YbAu$_{2}$Si$_{2}$ [I4/mmm, tetragonal], (100) surface plane, slab thickness = 8.5 Å by HSE06 -> theoretical band gap 0.00 eV